Simulation summary

compound; symmetry; theory; result
intermetallic Mg15Cu; P-6m2; DFT-r2SCAN; "hyperbolic spectral bandwidth Δ(ħω) 0.00 eV; average imaginary part of the interband relative permittivity (800–2500 nm) 72"
Péligot's salt (potassium trioxochlorochromate); -; r²SCAN + spin-orbit coupling; band gap Eg including spin-orbit coupling (r2SCAN) 3.10 eV
ordered Cs0.5Rb0.5TlF2; P2/m; DFT-r2SCAN; "magnitude of e²qQ/h at the Rb site 8.38 MHz; highest nuclear quadrupole resonance frequency of rubidium 4.41 MHz"
Sc3IrO (scandium iridium oxide); R-3c; DFT-r2SCAN; "reflectance dip wavelength 590 nm; minimum reflectance of the dip 35 %"
UCo6Ge6; P6/mmm; DFT-r2SCAN; "plasma frequency 2.98 eV; root-mean-square Fermi velocity 3.24 ×10⁵ m/s; ρλ 19.9 ×10⁻¹⁶ Ω m²; plasma frequency along the direction where it is lowest 1.80 eV; highest plasma frequency ωp in any direction 4.48 eV; ρλ along the most favorable axis 9.67 ×10⁻¹⁶ Ω m²"
SrCa2ZnO4; Cmcm; DFT-r2SCAN; "Zn–O nearest-neighbor distance 1.94 Å; Ca–O nearest-neighbor distance 2.28 Å; Sr–O nearest-neighbor distance 2.60 Å"
intermetallic LaCo3Zn2; P6/mmm; r²SCAN + spin-orbit coupling; spin part of the magnetisation 0.51 T
La3Al2Si3 (lanthanum aluminum silicide); Cmcm; DFT-r2SCAN; "Vzz(Al) -1.12 ×10²¹ V/m²; EFG asymmetry parameter η at the Al site 0.04; magnitude of e²qQ/h at the Al site 3.96 MHz; highest nuclear quadrupole resonance frequency of aluminum 1.19 MHz"